First-principles data

Ga on Si's site next to interstitial C in 4H-SiC (P63mc) (4H polytype, charge +1, on the Si site with 4 C at 1.89 to 1.90 Å and the C site with 4 Si at 1.89 Å) was studied in DFT (r2SCAN) (remark: such values missed their lab check; the frozen core may make Si's shifts 10 to 20% too large), where its initial-state shift in Si 2p core-electron binding energy (ΔCEBE) from its perfect-crystal value, for a single atom 2.6 Å from the defect center equals 0.67 eV, its Si 2p ΔBE (initial state, defective minus perfect crystal, 2-atom average at 2.9 Å from the defect center) equals 0.83 eV, its Si 2p ΔBE (initial state, defective minus perfect crystal, 2-atom average at 3.7 Å from the defect center) equals 0.18 eV and its Si 2p ΔBE (initial state, defective minus perfect crystal, 2-atom average at 3.8 Å from the defect center) equals 0.17 eV.